Formula & Functional & Remark & Reaction enthalpy at 298 K [eV] \\
\hline
the reaction Ti(CH3)Cl3(g) + 4 SiH2Cl2(g) → TiSi2(s) + 2 SiCl2(g) + CH4(g) + 7 HCl(g) & ωB97M(2) with measured sublimation enthalpies and rev-vdW-DF2's formation energy of the solid & the same calculation in ωB97M-V missed its lab check & 6.52 \\